Simulation summary

bond cleavage in adsorbed CH3CH yielding CH2CH* + H* on the Mo/Si termination of tetragonal MoSi2(110) by rev-vdW-DF2 (remark: not checked against measurements) -> reaction energy E_rxn, non-interacting separate adsorbates 0.16 eV
amorphous SiO2 with 4.1 OH per nm², reaction O-H* + (O)2WCl3* → (O)3WCl2* + HCl (later ligand exchange; following O-H* + WCl5 → O-WCl4* + HCl and then O-H* + O-WCl4* → (O)2WCl3* + HCl; the grafted W is bonded to two O of the surface), 1.45 nm² cell by HSE06-D3(BJ)//r2SCAN+rVV10 (remark: not checked against measurements; may be largely strain; one patch of a glass that a learned potential made) -> reaction energy including product desorption 1.22 eV, ΔEr to the adsorbed product state, prior to desorption 0.83 eV, E_des of the gaseous product 0.38 eV
splitting of SiH3CH3* into co-products CH3* and SiH3* on the (110) face of molybdenum by r2SCAN+rVV10//rev-vdW-DF2 (remark: not checked against measurements) -> reaction energy E_rxn, non-interacting separate adsorbates -0.60 eV
the reaction C2H4* + O* → CH2CH* + OH* on Rh(111) by optB88-vdW//rev-vdW-DF2 (remark: not checked against measurements) -> reaction energy E_rxn, non-interacting separate adsorbates 0.33 eV